Simulation summary

When a neutral Ta monovacancy (V_Ta) in zirconium tantalum silicide Zr₃TaSi₂ [Fmm2, #42] (relative to the pure elements, supercell of 36 atoms) is calculated with r²SCAN+D3(BJ)-ATM, the formation enthalpy is 4.1 eV. We ran PBEsol on a neutral Ir monovacancy (V_Ir) in Ir-Zn-Ga compound IrZnGa₄ [I4/mcm, #140] (relative to the pure elements, supercell of 24 atoms) and found that its formation enthalpy is 1.9 eV. We ran PET-OMAD-S (machine-learned potential) on neutral antisite Pd on the Se sublattice (Pd_Se) in palladium selenide PdSe [R3m, #160] (30-atom cell, Se-rich growth conditions) and found that its formation enthalpy is 2.2 eV. We ran rev-vdW-DF2 on a neutral C interstitial in Ca2PtAl3 [R-3m] (24-atom cell, from the pure elements) (remark: doubtful: it includes the strain energy of another functional's geometry) and found that its formation enthalpy is 2.1 eV. We ran PBEsol on a neutral interstitial H atom (Hᵢ) in Ru-Rh-Al compound RuRh₂Al₃ [P4/mmm, #123] (relative to the pure elements, supercell of 24 atoms) and found that its formation enthalpy is 0.4 eV. When a neutral Si monovacancy (V_Si) in CdSnSiO₅ [C2/c, #15] (relative to the pure elements, supercell of 48 atoms) is calculated with HSE06, the formation enthalpy is 13.5 eV. When a neutral Se vacancy (site 2 of 3) in a sheet of In4S2Se3Te (20-atom cell, from the pure elements) is calculated with HSE06, the formation enthalpy is 1.6 eV. We ran r²SCAN+SOC on a neutral interstitial H atom (Hᵢ) in Ta₄SiC₂ [Cmcm, #63] (relative to the pure elements, supercell of 42 atoms) and found that its formation enthalpy is 0.5 eV. When a neutral S vacancy (site 2 of 4) in Ga5Al3Se4S4 [P3m1] (48-atom cell, from the pure elements) is calculated with LDA (remark: doubtful: it includes the strain energy of another functional's geometry), the formation enthalpy is 3.3 eV. We ran HSE06 on neutral antisite vanadium on the Ti sublattice (site 2 of 3) in Ti₃VSi₂Ge₂ [Pmmm, #47] (relative to the pure elements, supercell of 32 atoms) (remark: doubtful: it includes the strain energy of another functional's geometry) and found that its formation enthalpy is 0.6 eV. When a neutral Ni-on-Co antisite in FeCo3Ni3 [P63/m] (28-atom cell, from the pure elements) is calculated with MACE-MPA-0 (machine-learned potential), the formation enthalpy is 0.0 eV. When a neutral Pd monovacancy (V_Pd) in Ti-Pd-In compound Ti₂PdIn [P4/mmm, #123] (relative to the pure elements, supercell of 32 atoms) is calculated with HSE06 (remark: doubtful: it includes the strain energy of another functional's geometry), the formation enthalpy is 2.9 eV. We ran PBEsol on a neutral Se monovacancy (V_Se) in a sheet of SnZnSeTe (relative to the pure elements, supercell of 36 atoms) (remark: doubtful) and found that its formation enthalpy is 2.9 eV. When neutral antisite Ga on the Al sublattice (Ga_Al) (site 2 of 3) in scandium gallium aluminum nitride ScGa₄Al₃N₈ [Cm, #8] (relative to the pure elements, supercell of 32 atoms) is calculated with HSE06, the formation enthalpy is 1.9 eV. When a neutral Ni monovacancy (V_Ni) (site 4 of 4) in Cr-Ni-Sn compound Cr₂Ni₉Sn [P4/mmm, #123] (relative to the pure elements, supercell of 48 atoms) is calculated with SevenNet-l3i5 (machine-learned potential), the formation enthalpy is 1.1 eV. When a neutral Zn-on-Cu antisite (site 2 of 6) in Mg3Cu8Zn [Cm] (36-atom cell, from the pure elements) is calculated with HSE06 (remark: doubtful: it includes the strain energy of another functional's geometry), the formation enthalpy is -0.1 eV.